First-principles data

optB88-vdW predicts that WHf3Te8 (P-6m2) has a volume of 30.7 Å³/atom. DFT-r2SCAN gives PtAlSi (F4̄3m) a lowest optical phonon at the zone centre (negative if imaginary) of 246.4 cm⁻¹. PET-OMat-S (machine-learned potential) gives ZnLaRu2Ge2 (P4mm) an elastic constant C11 of 178.8 GPa, an elastic constant C12 of 67.86 GPa, an elastic constant C13 of 51.39 GPa, an elastic constant C33 of 115.6 GPa and an elastic constant C44 of -0.72 GPa. DFT-r2SCAN predicts that BaLaGa2O6 (Fm-3m) has a density of states within about 0.2 eV of the Fermi level of 0.942 states/eV per atom. r²SCAN+SOC predicts that NbTa2W3 (P2/m) has a formation energy of -0.05 eV/atom. DFT-r2SCAN predicts that SrIr₂In₂ (I4/mmm) has a resistivity times mean free path, ρλ (along c) of 13.83 10⁻¹⁶ Ω m². PET-OMAD-S (machine-learned potential) predicts that ordered W₀.₅Mo₀.₅Rh (Cmmm) has a volume of 14.3 Å³/atom. SevenNet-0 (machine-learned potential) predicts that NaRhS₂ (P3̄m1) (+1% strain applied along the [112̄0] axis) has an energy relative to the unstrained cell of 0.401 meV/atom and a uniaxial stress, positive in tension of 0.700 GPa. evGW0@r²SCAN predicts that InSeH (P1) has a calculated band gap of 2.49 eV. DFT-HSE06 gives CsRbO2Cl (Cm) a density of states within about 0.2 eV of the Fermi level of 0.958 states/eV per atom, a shear modulus (Hill average) of 6.43 GPa, a Young's modulus (Hill average) of 16.90 GPa, a Poisson's ratio (Hill average) of 0.314, a longitudinal speed of sound in a polycrystal of 2.737 km/s and a transverse speed of sound in a polycrystal of 1.425 km/s. DFT-PBEsol gives Sc₄AsSb₂Bi (P2/m) a bulk modulus of 75 GPa. M05-2X predicts that ordered Sn₀.₂₅Ge₀.₅Si₀.₂₅O₂ (C2/m) has a calculated smallest direct gap of 7.990 eV. DFT-r2SCAN predicts that KNbO₃ (Amm2) (+2.4% equibiaxial strain in (001)) has a lattice constant a of 4.061 Å, a lattice constant b of 5.853 Å, a lattice constant c of 5.666 Å, a density of 4.439 g/cm³, a mean distance to the nearest neighbour of 2.076 Å and a shortest distance from K to its first shell of neighbours of 2.727 Å. Experiment gives KNbO3 (perovskite, Amm2) a = 4.007 Å (on the paper's own axes). Experiment gives unstrained KNbO3 (distorted perovskite, Amm2) a density of 4.62 g/cm³. r²SCAN+rVV10 predicts that Mg₂Co₃Ga (R3̄m) (+1% equibiaxial strain in (0001)) has a magnetic moment of 0.70 μB/atom. Stillinger-Weber (force field) predicts that Cd7S4Se3 (R3m) has a bulk modulus of 58 GPa. DFT-r2SCAN predicts that HfNbC (Pmn2₁) has a density of 10.32 g/cm³, a mean distance to the nearest neighbour of 2.215 Å, a lattice constant a of 3.250 Å, a lattice constant b of 5.318 Å, a lattice constant c of 5.275 Å and a mean distance from the Nb site to its 3 nearest neighbours of 2.198 Å.